Simulation summary

Formula & Space group & Case & Theory & Result \\
\hline
Zr$_{6}$Cr$_{3}$Ir$_{2}$Pt & No. 65 & - & HSE06 hybrid DFT & density of states within about 0.4 eV of the Fermi energy 0.524 states/eV per atom; spin polarization around the Fermi energy -36.09 %; largest local spin magnetic moment μ$_{spin}$ 3.267 μ_B \\
Au$_{3}$Ag & No. 65 & - & PBEsol+D3(BJ) & density of states within about 0.4 eV of the Fermi energy 0.301 states/eV per atom \\
IrRh$_{2}$Te$_{3}$S$_{6}$ & No. 12 & - & HISS & density of states within about 0.4 eV of the Fermi energy 0.221 states/eV per atom \\
Sr$_{2}$Pd$_{2}$Mn$_{2}$SiGe$_{3}$ & No. 5 & - & DFT (PBEsol) & density of states within about 0.4 eV of the Fermi energy 0.575 states/eV per atom; spin polarization around the Fermi energy 6.92 %; G$_{H}$ 44.59 GPa; aggregate Young's modulus Y (VRH) 113.1 GPa; maximum zone-centre vibrational frequency of the computational cell 326.7 cm^-1; largest local spin magnetic moment μ$_{spin}$ 3.063 μ_B \\
TiCrN$_{2}$ & No. 12 & - & r2SCAN meta-GGA & density of states within about 0.4 eV of the Fermi energy 0.254 states/eV per atom; spin polarization around the Fermi energy -64.88 %; largest local spin magnetic moment μ$_{spin}$ 2.352 μ_B \\
tin telluride & No. 194 & - & r2SCAN meta-GGA & density of states within about 0.4 eV of the Fermi energy 0.199 states/eV per atom; maximum zone-centre vibrational frequency of the computational cell 133.9 cm^-1 \\
tetragonal W3NbGeSi7 & P4mm & - & DFT (PBEsol) & density of states within about 0.4 eV of the Fermi energy 0.199 states/eV per atom; G$_{H}$ 178.4 GPa; aggregate Young's modulus Y (VRH) 419.1 GPa; elastic constant C$_{11}$ 376.0 GPa; elastic constant C$_{12}$ 145.1 GPa; elastic constant C$_{13}$ 99.39 GPa \\
In$_{2}$GaBSb$_{3}$P & No. 25 & - & r2SCAN meta-GGA & density of states within about 0.4 eV of the Fermi energy 0.047 states/eV per atom; maximum zone-centre vibrational frequency of the computational cell 516.9 cm^-1; ΔH$_{mix}$ relative to In$_{2}$GaBSb$_{4}$ (Pmm2) and In$_{2}$GaBP$_{4}$ (Pmm2) 10.76 meV/atom \\
HfPd3 & Pm-3m & - & vdW-DF-cx & density of states within about 0.4 eV of the Fermi energy 0.579 states/eV per atom \\
Zr$_{2}$Pt$_{2}$Se$_{7}$Te & No. 156 & +1% strain applied along the [1$\bar{1}$00] axis & TM & density of states within about 0.4 eV of the Fermi energy 0.240 states/eV per atom \\
PbSi$_{7}$C$_{2}$Ge$_{6}$ & No. 44 & - & TPSS & density of states within about 0.4 eV of the Fermi energy 0.216 states/eV per atom \\
Nb$_{2}$Pd & No. 12 & - & N12 & density of states within about 0.4 eV of the Fermi energy 0.796 states/eV per atom \\